With RPBE, we obtain for Si diffusion along the Σ5 (001) twist grain boundary in bcc Mo (remark: the same calculation in r2SCAN missed its lab check) a substitutional Si energy relative to the most stable Si site there of 0.00 eV, a relative energy of the substitutional Si–vacancy pair on Mo sites, referenced to the most stable Si state there of 1.29 eV and an energy of the Si interstitial/interstitialcy relative to the lowest-energy Si configuration there of 1.01 eV. With DFT (r2SCAN), we obtain for Si diffusing along the (11$\bar{2}$4)[1$\bar{1}$00] STGB of hcp Ru (remark: this method missed its lab check) a substitutional Si energy relative to the most stable Si site there of 0.07 eV, a relative energy of the substitutional Si–vacancy pair on Ru sites, referenced to the most stable Si state there of 1.43 eV and an energy of the Si interstitial/interstitialcy relative to the lowest-energy Si configuration there of 0.00 eV.